Simulation summary

1. CaHf2P3 (P-3m1): r2SCAN meta-GGA distance between the nearest hafnium and phosphorus atoms 2.63 Å, distance between the nearest calcium and phosphorus atoms 2.85 Å